We ran r2SCAN on rock-salt ZrO (space group Fm-3m) and found that its net magnetic moment μ is 0.00 Bohr magnetons per atom.
When intermetallic PtAu2Sn4 (space group C2/m) is calculated with r²SCAN+rVV10, the volumetric mass density is 11.10 g/cc, the energy above the lowest-energy combination of other phases is 6 meV atom⁻¹, the cohesive energy E_c is 4.21 eV per atom and the density of states at the Fermi energy is 0.33 per eV per atom.
When AsPSnZn (space group I2_12_12_1) is calculated with QSGW with the vertex, the bandgap E_g (QSGW + vertex) is 1.25 eV and the E_g^dir (QSGW + vertex) is 1.25 eV.
When AsS4Th5 (space group Immm) is calculated with r2SCAN, the heat of formation is -1.95 eV per atom.
We ran HSE06 with spin-orbit coupling on Cd3O6S (space group P-1) and found that its ΔE_g (smallest vertical gap minus band gap, HSE06 with SOC) is 0.13 eV and its E_g(HSE06) − E_g(HSE06+SOC) is 0.00 eV.
When BaYFe2O5 (barium yttrium iron oxide) (space group Pmma) is calculated with r²SCAN+U, the compression modulus is 141 GPa.
When In15IrSe16S8 (space group Cm) is calculated with r²SCAN+rVV10, the compression modulus is 17 GPa.
When the (001) surface of Ca2RhIrO6 (calcium rhodium iridium oxide) (space group P2_1/c) is calculated with RPBE, the energy of oxygen adsorption with the revised Perdew–Burke–Ernzerhof (RPBE) functional is 1.884 eV, the RPBE-calculated adsorption energy E_ads for OOH is 3.37 eV and the difference in adsorption energy (O minus OOH) calculated with the RPBE functional is -1.48 eV.
When LaMoO4 (lanthanum molybdenum oxide) (space group C2/c) is calculated with r²SCAN+U, the maximum atomic magnetic moment μ_max is 0.48 Bohr magnetons, the magnetic polarization J is 0.00 T and the energy advantage of parallel spin alignment over the best alternative arrangement is -2 meV per magnetic atom.
We ran r2SCAN on intermetallic Fe4Ni5Zn (space group Pmmm) and found that its atomic volume is 11.3 Å³ per atom.
When the (001) surface of Tb2HfAl9 (space group P4/mmm) is calculated with r2SCAN, the γ_surf is 1.30 J/m^2.
We ran the study of doping limits (r²SCAN, against HSE06's band edges) on C2O6Ti (space group P2_1/c) and found that its n-type doping limit (E_CBM − E_F) is -0.61 eV.
When Ag2BeSnS4 (silver beryllium tin sulfide) (space group I-42m) is calculated with DD-r²SCANH with spin-orbit coupling, the bandgap difference (lowest direct − fundamental, DD-r2SCANH) is 0.00 eV.
When intermetallic Zr4FeZn3 (space group Im-3m) is calculated with r2SCAN, the atomic volume is 18.0 Å³ per atom.
When fergusonite NbNdO4 is calculated with HSE06 (on a learned potential's structures, which DFT didn't relax again where its forces were small, with any size correction from that potential's own relaxations, and in HSE06's lattice), the 3D migration barrier of interstitial H (HSE06) is 0.762 eV.
When palmierite-type Ba3Nb2O8 is calculated with HSE06, the computed band gap E_g is 6.19 eV.
We ran r²SCAN (on a learned potential's structures, which DFT didn't relax again where its forces were small, with any size correction from that potential's own relaxations) on olivine-type Ca2GeO4 and found that its E_m (Cu_i, lowest-barrier path) is 0.409 eV.
When Y3Ni7Ge4 (yttrium nickel germanide) (space group Immm) is calculated with r2SCAN, the net magnetic moment μ is 0.00 Bohr magnetons per atom.
When ZnMoN2 (space group P63mc) (face: (0 0 1)) is calculated with a learned potential, on slabs that it relaxed and DFT didn't, the area-weighted surface energy of the Wulff shape (MLIP-relaxed slabs, no DFT relaxation) is 2.53 J/m^2, the area fraction of the dominant facet family in the Wulff shape (MLIP-relaxed slabs, no DFT relaxation) is 30 %, the equilibrium crystal shape (ECS) flatness (slabs relaxed by ML potential, not DFT) is 1.16, the elongation of the Wulff polyhedron based on surface slabs relaxed by a machine-learned force field instead of DFT is 1, the sphericity Ψ of the Wulff construction from slabs optimized with a machine-learned interatomic potential and not with DFT is 0.96 and the area fraction of {001} facets in the Wulff shape (MLIP-relaxed slabs, no DFT relaxation) is 18 %.
We ran r²SCAN with independent particles and HSE06's gap, where absorption reaches 1 per μm on O7P2Pb2 (space group P-1) (gap: HSE06, wavelength: 589, thickness: 500) (remark: by direct transitions alone, 0.33 eV above the indirect gap) and found that its absorption onset (α = 1 μm⁻¹) is 5.24 eV.
We ran r2SCAN on intermetallic Rh2FeSn (space group I4/mmm) and found that its heat of formation is -0.38 eV per atom.
When Ag2Al2S3Se (space group C2) is calculated with r²SCAN+rVV10, the closest approach in energy of the next band to the lowest conduction band in the vicinity of the CBM is 0.68 eV, the lightest principal electron mass is 0.22 m₀, the heaviest principal electron mass is 0.24 m₀, the energy separation between the CBM and the opposite-spin conduction band edge is 0.00 eV, the splitting between the lowest and next conduction bands at the conduction band minimum is 0.73 eV and the smallest separation ΔE_min to the next band for near-edge hole states is 0.19 eV.
When intermetallic TmCuPb (space group P6_3mc) is calculated with r2SCAN (remark: 4f moments left out), the net magnetic moment μ is 0.00 Bohr magnetons per atom.
We ran r²SCAN+rVV10 on K2SiP2 (space group Ibam) and found that its atomic volume is 26.6 Å³ per atom.
When the CO2Ti6(0001) surface (space group P-31m) is calculated with PBEsol, the work function is 4.08 eV.
We ran r2SCAN on intermetallic La2Ir7 (space group R-3m) and found that its compression modulus is 211 GPa.
When SrCu7O12 (strontium copper oxide) (space group Im-3) is calculated with r2SCAN, the heat of formation is -0.85 eV per atom.
We ran HSE06 with independent particles, at 589 nm on paratellurite (O2Te) (wavelength: 589) and found that its real part of the refractive index at 589 nm from HSE06 bands (provided the direct gap exceeds the photon energy) is 2.22 and its refractive-index anisotropy Δn at 589 nm from the HSE06 electronic structure (when below the direct energy gap) is 0.105.
When o-CsCu5S3 is calculated with r²SCAN+rVV10, the heat of formation is -0.48 eV per atom.
We ran r2SCAN on intermetallic NpPd7 (space group Fm-3m) and found that its net magnetic moment μ is 0.00 Bohr magnetons per atom.
We ran r2SCAN on YScO3 (space group Pnma) and found that its elongation of the Wulff shape is 1.04, its degree of flatness of the equilibrium particle shape is 1.04, its fractional area of the dominant set of symmetry-equivalent faces on the Wulff polyhedron is 63 %, its Wulff-shape surface energy Σγ_hkl A_hkl/ΣA_hkl is 1.40 J/m^2, its formation energy of a 5 nm nanoparticle is -3.714 eV per atom and its sphericity of the equilibrium crystal shape is 0.928.
We ran r²SCAN+D4 on the SiTe(011) surface (space group Pnma) and found that its γ_surf is 0.16 J/m^2.